Formula  Symmetry  Method  Result
Cu₄OF₆  P1, triclinic  r2SCAN meta-GGA  mean electron effective mass 9.60 electron masses
Ho₄BaSi₅O₁₇  P2₁/m, monoclinic  r2SCAN meta-GGA  elastic constant (C46) 18.9 GPa
Al₇Mg₂Ba₃  R-3m, rhombohedral  r2SCAN meta-GGA  elastic constant (C11) 87.1 GPa; elastic constant (C12) 18.0 GPa; elastic constant (C13) 25.7 GPa; elastic constant (C33) 95.9 GPa; elastic constant (C44) 38.7 GPa; elastic constant (C14) -1.7 GPa
Cs₂ZnBr₄ (caesium tetrabromozincate)  Pnma, orthorhombic  r2SCAN+rVV10  field gradient Vzz (Zn) 0.68 ×10²¹ V/m²; field gradient's asymmetry (Zn) 0.20; quadrupole coupling size (Zn) 2.00 MHz; highest NQR line (Zn) 0.597 MHz
Mg₂Ca₇Sr₂  C2/m, monoclinic  r2SCAN meta-GGA  states at the Fermi level 1.10 per eV per atom
Y4Ir3Ag  R-3m  r2SCAN meta-GGA  field gradient Vzz (Ag) -0.62 ×10²¹ V/m²; field gradient's asymmetry (Ag) 0.00
CuHf₂Sb₃  P-4m2, tetragonal  r2SCAN meta-GGA  field gradient Vzz (Hf) -3.54 ×10²¹ V/m²; field gradient's asymmetry (Hf) 0.26; quadrupole coupling size (Hf) 288 MHz; highest NQR line (Hf) 61.3 MHz; field gradient Vzz (Cu) 3.56 ×10²¹ V/m²; field gradient's asymmetry (Cu) 0.00
Pd3AuSb6Te2  R-3  r2SCAN meta-GGA  elastic constant (C11) 132 GPa; elastic constant (C12) 59.8 GPa; elastic constant (C13) 71.7 GPa; elastic constant (C33) 122 GPa; elastic constant (C44) 45.3 GPa; elastic constant (C14) 9.6 GPa